{"formula": "gaseous Ba(tfac)2", "case": "tfac: trifluoroacetylacetonato", "xc": "PBE0-D3(BJ)", "minimum Ba-O distance from the central atom to a ligand [angstrom]": 2.535, "longest Ba–O coordination distance at the Ba center [angstrom]": 2.554, "intrinsic atomic orbital charge on the central Ba [e]": 1.89, "central-atom Ba charge from Bader charge analysis [e]": 1.73}
{"formula": "gaseous [Ba(OH)2]2", "xc": "PBE0-D3(BJ)", "minimum Ba-O distance from the central atom to a ligand [angstrom]": 2.296, "longest Ba–O coordination distance at the Ba center [angstrom]": 2.690, "intrinsic atomic orbital charge on the central Ba [e]": 1.91, "central-atom Ba charge from Bader charge analysis [e]": 1.65, "distance between the two central atoms [angstrom]": 3.494}